Computed values

| Crystal | System | Theory | Remark | Result |
|---|---|---|---|---|
| gas-phase silylation Sc(Me-amd)Cp2 + SiH4 → Sc(Me-amd)(SiH3)Cp + CpH | Me-amd: N,N'-dimethylacetamidinate | transition-state theory with Eckart tunneling on ωB97M-V//ωB97X-D3(BJ) | not checked against measurements | log10(k_∞/cm³ molecule⁻¹ s⁻¹) at 100 °C -41.0; log10(k_∞/cm³ molecule⁻¹ s⁻¹) at 200 °C -35.3; log10(k_∞/cm³ molecule⁻¹ s⁻¹) at 300 °C -31.5; log10(k_∞/cm³ molecule⁻¹ s⁻¹) at 400 °C -28.8 |
| gas-phase oxidative-addition pathway from IrCl3 + N2H4 to Ir(NH2)2Cl3 | - | transition-state theory with Eckart tunneling on PBE0-D3(BJ)//ωB97X-D3(BJ) | the same calculation in ωB97M-V missed its lab check on rates; needs a change of spin, so may be far slower; overstated, as the saddle lies below the reactants; may be far slower at low pressure; strong spin-orbit coupling is left out | log10 of the high-pressure-limit rate constant (cm³ molecule⁻¹ s⁻¹) for the triplet pathway at 100 °C -10.0; log10 of the high-pressure-limit rate constant (cm³ molecule⁻¹ s⁻¹) for the triplet pathway at 200 °C -10.9; log10 of the high-pressure-limit rate constant (cm³ molecule⁻¹ s⁻¹) for the triplet pathway at 300 °C -11.6; log10 of the high-pressure-limit rate constant (cm³ molecule⁻¹ s⁻¹) for the triplet pathway at 400 °C -12.0 |
| the gas-phase ligand exchange Nb(CH3)3Cl2 + BH3 → NbH(CH3)2Cl2 + BH2CH3 | - | transition-state theory with Eckart tunneling on r2SCAN-D4//ωB97X-D3(BJ) | not checked against measurements; part of the path wasn't followed, so the barrier may be higher | log10(k_∞/cm³ molecule⁻¹ s⁻¹) at 100 °C -16.4; log10(k_∞/cm³ molecule⁻¹ s⁻¹) at 200 °C -15.6; log10(k_∞/cm³ molecule⁻¹ s⁻¹) at 300 °C -15.0; log10(k_∞/cm³ molecule⁻¹ s⁻¹) at 400 °C -14.6 |
| the gas-phase protolysis Al(CH3)2Cl + (CH3)3CNH2 → Al((CH3)3CNH)(CH3)Cl + CH4 | - | transition-state theory with Eckart tunneling on r2SCAN-D4//ωB97X-D3(BJ) | the same calculation in ωB97M-V missed its lab check on rates | log10(k_∞/cm³ molecule⁻¹ s⁻¹) at 100 °C -15.0; log10(k_∞/cm³ molecule⁻¹ s⁻¹) at 200 °C -15.1; log10(k_∞/cm³ molecule⁻¹ s⁻¹) at 300 °C -15.2; log10(k_∞/cm³ molecule⁻¹ s⁻¹) at 400 °C -15.2 |
| gas-phase silylation Mo(CH2CHCH2)Cp(CO)2 + Si2Cl6 → Mo(SiCl3)Cp(CO)2 + SiCl3CH2CHCH2 | - | transition-state theory with Eckart tunneling on PW6B95-D3(BJ)//ωB97X-D3(BJ) | not checked against measurements | log10(k_∞/cm³ molecule⁻¹ s⁻¹) at 100 °C -40.0; log10(k_∞/cm³ molecule⁻¹ s⁻¹) at 200 °C -35.0; log10(k_∞/cm³ molecule⁻¹ s⁻¹) at 300 °C -31.8; log10(k_∞/cm³ molecule⁻¹ s⁻¹) at 400 °C -29.4 |
| reaction of SiH(OCH3)3 with H2 to form SiH2(OCH3)2 and CH3OH in the gas phase | - | transition-state theory with Eckart tunneling on PBE0-D3(BJ)//ωB97X-D3(BJ) | the same calculation in ωB97M-V missed its lab check on rates | log10(k_∞/cm³ molecule⁻¹ s⁻¹) at 100 °C -40.8; log10(k_∞/cm³ molecule⁻¹ s⁻¹) at 200 °C -34.9; log10(k_∞/cm³ molecule⁻¹ s⁻¹) at 300 °C -31.0; log10(k_∞/cm³ molecule⁻¹ s⁻¹) at 400 °C -28.2 |
| the gas-phase ligand exchange TaHI4 + AlH3 → TaH2I3 + AlH2I | - | transition-state theory with Eckart tunneling on PBE0-D3(BJ)//ωB97X-D3(BJ) | not checked against measurements; in ωB97M-V at 300 °C it's limited by collisions, so only an upper bound; overstated, as the saddle lies below the reactants | log10(k_∞/cm³ molecule⁻¹ s⁻¹) at 100 °C -9.4; log10(k_∞/cm³ molecule⁻¹ s⁻¹) at 200 °C -9.3; log10(k_∞/cm³ molecule⁻¹ s⁻¹) at 300 °C -9.3; log10(k_∞/cm³ molecule⁻¹ s⁻¹) at 400 °C -9.3 |
| gas-phase abstraction Co(EtCp)2 + OH → Co(cyclo[C(CHCH3)CHCHCHCH])(EtCp) + H2O | - | transition-state theory with Eckart tunneling on PBE0-D3(BJ)//ωB97X-D3(BJ) | not checked against measurements; overstated, as the saddle lies below the reactants | log10(k_∞/cm³ molecule⁻¹ s⁻¹) at 100 °C -9.3; log10(k_∞/cm³ molecule⁻¹ s⁻¹) at 200 °C -9.2; log10(k_∞/cm³ molecule⁻¹ s⁻¹) at 300 °C -9.3; log10(k_∞/cm³ molecule⁻¹ s⁻¹) at 400 °C -9.4 |
| gas-phase reaction of MoO2I2 with (CH3)3CNH2 giving MoO2((CH3)3CNH)I and HI | - | transition-state theory with Eckart tunneling on r2SCAN-D4//ωB97X-D3(BJ) | the same calculation in ωB97M-V missed its lab check on rates | log10(k_∞/cm³ molecule⁻¹ s⁻¹) at 100 °C -18.8; log10(k_∞/cm³ molecule⁻¹ s⁻¹) at 200 °C -18.2; log10(k_∞/cm³ molecule⁻¹ s⁻¹) at 300 °C -17.7; log10(k_∞/cm³ molecule⁻¹ s⁻¹) at 400 °C -17.4 |
| gas-phase ligand exchange W((CH3)3CN)2(N(CH3)2)2 + BH3 → WH((CH3)3CN)2(N(CH3)2) + BH2N(CH3)2 | - | transition-state theory with Eckart tunneling on ωB97M-V//ωB97X-D3(BJ) | not checked against measurements; in ωB97M-V at 300 °C it's limited by collisions, so only an upper bound; overstated, as the saddle lies below the reactants | log10(k_∞/cm³ molecule⁻¹ s⁻¹) at 100 °C -9.2; log10(k_∞/cm³ molecule⁻¹ s⁻¹) at 200 °C -9.2; log10(k_∞/cm³ molecule⁻¹ s⁻¹) at 300 °C -9.1; log10(k_∞/cm³ molecule⁻¹ s⁻¹) at 400 °C -9.1 |
| gas-phase oxidative addition WCp2 + SiH2Cl2 → WH(SiHCl2)Cp2 | - | transition-state theory with Eckart tunneling on ωB97M-V//ωB97X-D3(BJ) | this method missed its lab check on rates; part of the path wasn't followed, so the barrier may be higher; needs a change of spin, so may be far slower; overstated, as the saddle lies below the reactants; may be far slower at low pressure; strong spin-orbit coupling is left out | log10 of the high-pressure-limit rate constant (cm³ molecule⁻¹ s⁻¹) for the triplet pathway at 100 °C -15.9; log10 of the high-pressure-limit rate constant (cm³ molecule⁻¹ s⁻¹) for the triplet pathway at 200 °C -15.7; log10 of the high-pressure-limit rate constant (cm³ molecule⁻¹ s⁻¹) for the triplet pathway at 300 °C -15.5; log10 of the high-pressure-limit rate constant (cm³ molecule⁻¹ s⁻¹) for the triplet pathway at 400 °C -15.4 |
| reaction of RuClF4 with HCl to form RuCl2F3 and HF in the gas phase | - | transition-state theory with Eckart tunneling on PBE0-D3(BJ)//ωB97X-D3(BJ) | the same calculation in ωB97M-V missed its lab check on rates; overstated, as the saddle lies below the reactants | log10(k_∞/cm³ molecule⁻¹ s⁻¹) at 100 °C -9.5; log10(k_∞/cm³ molecule⁻¹ s⁻¹) at 200 °C -9.8; log10(k_∞/cm³ molecule⁻¹ s⁻¹) at 300 °C -10.2; log10(k_∞/cm³ molecule⁻¹ s⁻¹) at 400 °C -10.6 |
| gas-phase reaction SiH3N(CH3)2 + H2O2 → SiH2(N(CH3)2)(OOH) + H2 | - | transition-state theory with Eckart tunneling on PBE0-D3(BJ)//ωB97X-D3(BJ) | the same calculation in ωB97M-V missed its lab check on rates | log10(k_∞/cm³ molecule⁻¹ s⁻¹) at 100 °C -31.1; log10(k_∞/cm³ molecule⁻¹ s⁻¹) at 200 °C -27.7; log10(k_∞/cm³ molecule⁻¹ s⁻¹) at 300 °C -25.4; log10(k_∞/cm³ molecule⁻¹ s⁻¹) at 400 °C -23.7 |
| gas-phase formation of WH(O)F3 and SiHCl2F from WOF4 and SiH2Cl2 via ligand exchange | - | transition-state theory with Eckart tunneling on r2SCAN-D4//ωB97X-D3(BJ) (ωB97X-V for some structures) | not checked against measurements | log10(k_∞/cm³ molecule⁻¹ s⁻¹) at 100 °C -25.2; log10(k_∞/cm³ molecule⁻¹ s⁻¹) at 200 °C -23.0; log10(k_∞/cm³ molecule⁻¹ s⁻¹) at 300 °C -21.6; log10(k_∞/cm³ molecule⁻¹ s⁻¹) at 400 °C -20.5 |
| gas-phase protolysis Ti(N(CH3)2)2Cl2 + CH3OH → Ti(N(CH3)2)2(CH3O)Cl + HCl | - | transition-state theory with Eckart tunneling on ωB97M-V//ωB97X-D3(BJ) | this method missed its lab check on rates | log10(k_∞/cm³ molecule⁻¹ s⁻¹) at 100 °C -17.2; log10(k_∞/cm³ molecule⁻¹ s⁻¹) at 200 °C -16.7; log10(k_∞/cm³ molecule⁻¹ s⁻¹) at 300 °C -16.4; log10(k_∞/cm³ molecule⁻¹ s⁻¹) at 400 °C -16.1 |
| gas-phase abstraction reaction of ReCl5 with CH3 to give ReCl4 and CH3Cl | - | transition-state theory with Eckart tunneling on ωB97M-V//ωB97X-D3(BJ) | not checked against measurements; strong spin-orbit coupling is left out | log10(k_∞/cm³ molecule⁻¹ s⁻¹) at 100 °C -13.4; log10(k_∞/cm³ molecule⁻¹ s⁻¹) at 200 °C -13.0; log10(k_∞/cm³ molecule⁻¹ s⁻¹) at 300 °C -12.8; log10(k_∞/cm³ molecule⁻¹ s⁻¹) at 400 °C -12.7 |
| addition reaction CrO2Cl2 + NH3 → Cr(NH2O)(OH)Cl2 in the gas phase | - | transition-state theory with Eckart tunneling on ωB97M-V//ωB97X-D3(BJ) | not checked against measurements; spin-contaminated; part of the path wasn't followed, so the barrier may be higher; one step's saddle wasn't found in DFT; needs a change of spin, so may be far slower; may be far slower at low pressure | log10 of the high-pressure-limit rate constant (cm³ molecule⁻¹ s⁻¹) for the singlet pathway at 100 °C -23.5; log10 of the high-pressure-limit rate constant (cm³ molecule⁻¹ s⁻¹) for the singlet pathway at 200 °C -21.3; log10 of the high-pressure-limit rate constant (cm³ molecule⁻¹ s⁻¹) for the singlet pathway at 300 °C -19.8; log10 of the high-pressure-limit rate constant (cm³ molecule⁻¹ s⁻¹) for the singlet pathway at 400 °C -18.7 |
| reaction of Zn(C2H5)(NH2) with NH3 to form Zn(NH2)2 and C2H6 in the gas phase | - | transition-state theory with Eckart tunneling on r2SCAN-D4//ωB97X-D3(BJ) | the same calculation in ωB97M-V missed its lab check on rates | log10(k_∞/cm³ molecule⁻¹ s⁻¹) at 100 °C -25.8; log10(k_∞/cm³ molecule⁻¹ s⁻¹) at 200 °C -23.4; log10(k_∞/cm³ molecule⁻¹ s⁻¹) at 300 °C -21.7; log10(k_∞/cm³ molecule⁻¹ s⁻¹) at 400 °C -20.4 |
| the gas-phase protolysis SiH3N(CH3)2 + PH3 → CH3N(CH3)SiH2PH2 + H2 | - | transition-state theory with Eckart tunneling on r2SCAN-D4//ωB97X-D3(BJ) | the same calculation in ωB97M-V missed its lab check on rates | log10(k_∞/cm³ molecule⁻¹ s⁻¹) at 100 °C -39.9; log10(k_∞/cm³ molecule⁻¹ s⁻¹) at 200 °C -34.6; log10(k_∞/cm³ molecule⁻¹ s⁻¹) at 300 °C -31.1; log10(k_∞/cm³ molecule⁻¹ s⁻¹) at 400 °C -28.5 |
| the gas-phase silylation In(CH3)3 + Si2Cl6 → In(SiCl3)(CH3)2 + SiCl3CH3 | - | transition-state theory with Eckart tunneling on r2SCAN-D4//ωB97X-D3(BJ) | not checked against measurements; a lower saddle may exist | log10(k_∞/cm³ molecule⁻¹ s⁻¹) at 100 °C -29.0; log10(k_∞/cm³ molecule⁻¹ s⁻¹) at 200 °C -26.3; log10(k_∞/cm³ molecule⁻¹ s⁻¹) at 300 °C -24.5; log10(k_∞/cm³ molecule⁻¹ s⁻¹) at 400 °C -23.2 |
| gas-phase oxidative addition Rh(acac)(COD) + CH3CH2I → Rh(C2H5)(acac)(COD)I | acac: acetylacetonate, cod: 1,5-cyclooctadiene | transition-state theory with Eckart tunneling on PBE0-D3(BJ)//ωB97X-D3(BJ) | the same calculation in ωB97M-V missed its lab check on rates; may be far slower at low pressure; backside and radical paths weren't searched | log10(k_∞/cm³ molecule⁻¹ s⁻¹) at 100 °C -34.1; log10(k_∞/cm³ molecule⁻¹ s⁻¹) at 200 °C -30.2; log10(k_∞/cm³ molecule⁻¹ s⁻¹) at 300 °C -27.6; log10(k_∞/cm³ molecule⁻¹ s⁻¹) at 400 °C -25.8 |
| gas-phase reaction Mo(N(CH3)2)4 + cyclo[NHSiH2NHSiH2] → Mo(NHSiH2NHSiH2N(CH3)2)(N(CH3)2)3 | second reactant: a molecular model of a silazane ring of two Si; surface modeled: silicon nitride | transition-state theory with Eckart tunneling on PW6B95-D3(BJ)//ωB97X-D3(BJ) | not checked against measurements; a structure keeps a stray imaginary mode; part of the path wasn't followed, so the barrier may be higher; one step's saddle wasn't found in DFT; overstated, as the saddle lies below the reactants | log10(k_∞/cm³ molecule⁻¹ s⁻¹) at 100 °C -15.7; log10(k_∞/cm³ molecule⁻¹ s⁻¹) at 200 °C -15.7; log10(k_∞/cm³ molecule⁻¹ s⁻¹) at 300 °C -15.6; log10(k_∞/cm³ molecule⁻¹ s⁻¹) at 400 °C -15.5 |
| gas-phase formation of SnH4 and SiH3Cl from SnH3Cl and SiH4 via ligand exchange | - | transition-state theory with Eckart tunneling on ωB97M-V//ωB97X-D3(BJ) | not checked against measurements | log10(k_∞/cm³ molecule⁻¹ s⁻¹) at 100 °C -34.4; log10(k_∞/cm³ molecule⁻¹ s⁻¹) at 200 °C -29.7; log10(k_∞/cm³ molecule⁻¹ s⁻¹) at 300 °C -26.6; log10(k_∞/cm³ molecule⁻¹ s⁻¹) at 400 °C -24.4 |
| gas-phase ligand exchange Mo(N(CH3)2)4 + Si2H6 → MoH(N(CH3)2)3 + CH3N(CH3)SiH2SiH3 | - | transition-state theory with Eckart tunneling on r2SCAN-D4//ωB97X-D3(BJ) | not checked against measurements; needs a change of spin, so may be far slower | log10 of the high-pressure-limit rate constant (cm³ molecule⁻¹ s⁻¹) for the singlet pathway at 100 °C -18.7; log10 of the high-pressure-limit rate constant (cm³ molecule⁻¹ s⁻¹) for the singlet pathway at 200 °C -18.0; log10 of the high-pressure-limit rate constant (cm³ molecule⁻¹ s⁻¹) for the singlet pathway at 300 °C -17.5; log10 of the high-pressure-limit rate constant (cm³ molecule⁻¹ s⁻¹) for the singlet pathway at 400 °C -17.1 |